Simulation summary

| Formula | Space group | Theory | Remark | ΔHf [eV/atom] |
|---|---|---|---|---|
| Pb3Hg2Se5 | R3m | r2SCAN | - | -0.4 |
| Cu2 Mg1 S1 Se3 Sn1 | #8 | PBEsol | - | -0.5 |
| Sr6S5 | C2/m | LDA | doubtful: it includes the strain energy of another functional's geometry | -2.0 |
| CaInAlCl4F2 | C2 | PET-MAD-S 1.6 (machine-learned potential) | - | -2.5 |